Calculated properties

| compound | symmetry | theory | remark | result |
|---|---|---|---|---|
| monoclinic V₂FeS₆ | C2/m | LDA | doubtful: it includes the strain energy of another functional's geometry | formation enthalpy -0.97 eV per atom |
| AtI3 | Cmc21 | r²SCAN+D3(BJ) | - | lowest Γ-point phonon frequency excluding acoustic modes (imaginary reported as negative) 18.95 cm^-1 |
| tetragonal CuK₂RbSe₂ | I4/mmm | PBEsol+D3 | - | volume 35.8 Å³ per atom |
| Hf6CNO | P312 | PBEsol | - | lowest Γ-point phonon frequency excluding acoustic modes (imaginary reported as negative) 94.70 cm^-1 |